formula; space group; system; functional; formation energy with Fermi level at valence band top (charge +1) [eV]
caesium hydroxide; Pnma, orthorhombic; substitutional calcium impurity at the cesium site, at the chemical potential limit most favorable to the defect; r2SCAN with HSE06 band edges; -1.92